ωB97M-V/SMD//B3LYP-D4 with 12 explicit outer waters predicts that aqueous [Mn(CH2N5)(OH)(H2O)4] (octahedral, sextet, ligand bound by 1 ring N; ligand, in any protonation state: 5-aminotetrazolate) has a net intrinsic atomic orbital charge of the outer-sphere water molecules of -0.18 e. ωB97M-V/SMD//B3LYP-D4 with 12 explicit outer waters gives the aqueous species Sn(C$_6$H$_5$O$_2$)(H$_2$O)$_2$⁺ (seesaw, singlet, ligand bound by 1 phenolic O and 1 phenolic OH, protonated at coordinated phenolic O; ligand, in any protonation state: catecholate) a net intrinsic atomic orbital charge of the outer-sphere water molecules of 0.30 e.